Computed values

Pt2Ni3Cu2Al7 (Amm2) by PET-OMat-S (machine-learned potential) -> ΔE$_f$ -0.61 eV/atom
orthorhombic Y$_7$Pd$_2$S$_2$ (Imm2, orthorhombic), (010) face, 7.4-Å-thick slab by HISS -> work function Φ 3.51 eV
trigonal BaMoSbO$_6$ (P312, trigonal), neutral barium self-interstitial (Ba$_{i}$), 27-atom simulation cell, with respect to the elemental phases by HSE06 (remark: doubtful: it includes the strain energy of another functional's geometry) -> defect formation enthalpy ΔH$_f$ 1.79 eV
monoclinic InAlS$_2$ (C2, monoclinic), (100) face, 5.0-Å-thick slab by PBEsol -> calculated E$_g$^dir 2.796 eV
rhombohedral Sc$_4$PtCu$_2$Ga (R$\bar{3}$m, rhombohedral), tungsten at the scandium position (W$_{Sc}$) (14-fold site), substitution level 1/16 by HSE06 -> electronic DOS in a window of about ±0.4 eV centered on the Fermi energy 0.485 states/eV per atom
tetragonal RhPtNiAl$_3$ (P4mm, tetragonal), (110) face, 8.3-Å-thick slab by r2SCAN -> E$_{surf}$ 1.59 J/m^2
orthorhombic ZrTi$_7$N$_8$ (Cmmm, orthorhombic), neutral nitrogen vacancy defect (Vac$_{N}$) (site 2 of 3), 32-atom simulation cell, with respect to the elemental phases by N12 (remark: doubtful: it includes the strain energy of another functional's geometry) -> defect formation enthalpy ΔH$_f$ 2.31 eV
w-BN (P63mc), Se substituting for B, 1 in 24 by r2SCAN -> unit-cell parameter a 2.591 angstrom, c lattice constant 4.279 angstrom, avg. dopant–NN distance (4 neighbors) 1.978 angstrom, per-atom volume change ΔV/V$_0$ 5.462 %
monoclinic SnPb$_2$Ge$_2$Si (Cm, monoclinic) by PBEsol -> electronic DOS in a window of about ±0.4 eV centered on the Fermi energy 0.187 states/eV per atom, mixing enthalpy with respect to Cm SnGe$_4$Si and Cm SnPb$_4$Si 52.82 meV atom⁻¹
tetragonal BaPdN (P4$_2$/mmc, tetragonal), neutral nitrogen vacancy defect (Vac$_{N}$), simulation box of 24 atoms by r2SCAN -> average outward breathing displacement of the defect's nearest neighbours -0.139 angstrom, largest atomic shift in the host crystal 0.139 angstrom
In2Se5 (I4/m) by PBEsol -> calculated max. energy gap near E$_F$ 1.151 eV, calculated E$_{LUMO}$ − E$_{HOMO}$ 1.151 eV
trigonal Hf$_3$S$_4$Se$_2$ (P31m, trigonal), neutral sulfur vacancy defect (Vac$_{S}$) (site 1 of 2), 27-atom simulation cell, with respect to the elemental phases by HSE06+D3(BJ) (remark: doubtful: it includes the strain energy of another functional's geometry) -> defect formation enthalpy ΔH$_f$ 5.01 eV
hexagonal CaAuAs (P6$_3$mc, hexagonal) by r2SCAN (remark: doubtful) -> G$_H$ 33.69 GPa, E$_{VRH}$ 86.93 GPa, elastic constant C$_{11}$ 163.4 GPa, elastic constant C$_{12}$ 84.18 GPa, elastic constant C$_{13}$ 25.87 GPa, elastic constant C$_{33}$ 83.71 GPa
hexagonal HfZrAsP (P6$_3$mc, hexagonal), selenium at the phosphorus position (Se$_{P}$), substitution level 1/8 by PBEsol -> electronic DOS in a window of about ±0.4 eV centered on the Fermi energy 0.272 states/eV per atom
Cd4SeS3 (P-43m) by Stillinger-Weber (force field) -> V/N 25.5 Å³ per atom
hexagonal LaPdSi (P6$_3$/mmc, hexagonal), (11$\bar{2}$0) face, 4.2-Å-thick slab by HSE12s -> work function Φ 3.62 eV